DFT results

* monoclinic HfO2 (P21/c), Lu on Hf's site next to Y on Hf's site, charge -1, spin 1/2, about C1 symmetry, nucleus: O with 2 Hf at 2.00 to 2.09 Å and 1 Lu at 2.16 Å, 2.78 Å from the atom with the most spin: HSE06 (remark: this charge is never the stable one) integrated p spin density inside the atomic PAW sphere 0.031 electrons
* wurtzite AlN (P63mc), Y on Al's site, charge +1, spin 1/2, about Cs symmetry, nucleus: N with 3 Al at 1.91 to 1.96 Å and 1 Y at 2.21 Å, with the most spin: HSE06 integrated p spin density inside the atomic PAW sphere 0.451 electrons
* ordered Hf₀.₅Zr₀.₅O₂ (Pc), Y–Al defect pair (Y_Hf–Al_Zr), polar orthorhombic phase, Hf and Zr in alternate (001) planes, charge -1, spin 1/2, about C1 symmetry, nucleus: O with 2 Zr at 2.02 to 2.26 Å and 1 Hf at 2.14 Å, 2.59 Å from the atom with the most spin: HSE06 (remark: this charge is never the stable one) integrated p spin density inside the atomic PAW sphere 0.064 electrons
* beta-Ga₂O₃, Ti–Ca defect pair (Ti_Ga–Ca_Ga), charge +1, spin 1/2, on the Ga site with 6 O at a mean 2.00 Å and the Ga site with 6 O at a mean 2.00 Å, about C1 symmetry, nucleus: O with 3 Ga at 1.86 to 1.95 Å, 2.76 Å from the atom with the most spin: HSE06 integrated p spin density inside the atomic PAW sphere 0.036 electrons
* GaN, S–Li defect pair (S_N–Li_Ga), charge +1, spin 1, about Cs symmetry, nucleus: N with 3 Ga at 1.94 to 1.98 Å and 1 Li at 2.12 Å, with the most spin, mean of 2 alike: HSE06 integrated p spin density inside the atomic PAW sphere 0.512 electrons
* α-Al2O3 (R-3c), Ca on Al's site, charge 0, spin 1/2, about C1 symmetry, nucleus: O with 3 Al at 1.86 to 1.96 Å, 1 O at 2.12 Å and 1 Ca at 2.15 Å, with the most spin: HSE06 integrated p spin density inside the atomic PAW sphere 0.397 electrons
* monoclinic ZrO2 (P21/c), Tc on Zr's site, charge -3, spin 1, about C1 symmetry, nucleus: O with 1 Tc at 1.98 Å and 2 Zr at 1.99 to 2.11 Å, 1.98 Å from the atom with the most spin: HSE06 (remark: this charge is never the stable one; the ground state is unsure) integrated p spin density inside the atomic PAW sphere 0.046 electrons